First-principles data

LaPd2PtGe [I4mm]
functional: r2SCAN meta-GGA
resistivity times mean free path along worst axis: 18.4 ×10⁻¹⁶ Ω m²

Pd5InBi [P4/mmm]
functional: r2SCAN meta-GGA
resistivity times mean free path along worst axis: 32.8 ×10⁻¹⁶ Ω m²

La3IrAg2 [Cmmm]
functional: r2SCAN meta-GGA
resistivity times mean free path along worst axis: 22.4 ×10⁻¹⁶ Ω m²

Ca3Ag2Zn4 [C2/m]
functional: r2SCAN meta-GGA
resistivity times mean free path along worst axis: 15.9 ×10⁻¹⁶ Ω m²

CaYIn [P63/mmc]
functional: r2SCAN meta-GGA
resistivity times mean free path along worst axis: 96.8 ×10⁻¹⁶ Ω m²

YMg3Ir [P21/m]
functional: r2SCAN meta-GGA
resistivity times mean free path along worst axis: 20.5 ×10⁻¹⁶ Ω m²

NiPdAu2Bi6 [P21/c]
functional: r²SCAN+rVV10
resistivity times mean free path along worst axis: 22.5 ×10⁻¹⁶ Ω m²

Zr5O2N5 [C2/m]
functional: r2SCAN meta-GGA
resistivity times mean free path along worst axis: 165 ×10⁻¹⁶ Ω m²

Y2GaSe [Cmcm]
functional: r2SCAN meta-GGA
resistivity times mean free path along worst axis: 41.6 ×10⁻¹⁶ Ω m²

TaRh6Zn5 [Cmmm]
functional: r2SCAN meta-GGA
resistivity times mean free path along worst axis: 19.2 ×10⁻¹⁶ Ω m²

Sr3Sn5 [Cmcm]
functional: r2SCAN meta-GGA
resistivity times mean free path along worst axis: 46.7 ×10⁻¹⁶ Ω m²

La2Pt4Sn3Ge [P-4m2]
functional: r2SCAN meta-GGA
resistivity times mean free path along worst axis: 44.2 ×10⁻¹⁶ Ω m²

MnPd5Al [P4/mmm]
functional: r2SCAN meta-GGA
resistivity times mean free path along worst axis: 19.7 ×10⁻¹⁶ Ω m²

Bi2In3O8 [C2/m]
functional: r2SCAN meta-GGA
resistivity times mean free path along worst axis: 60.2 ×10⁻¹⁶ Ω m²
spin polarisation of current: -43 %

Ta4RuRh5 [P-1]
functional: r2SCAN meta-GGA
resistivity times mean free path along worst axis: 21.5 ×10⁻¹⁶ Ω m²

NbAu4 [I4/mmm]
functional: r2SCAN meta-GGA
resistivity times mean free path along worst axis: 13.8 ×10⁻¹⁶ Ω m²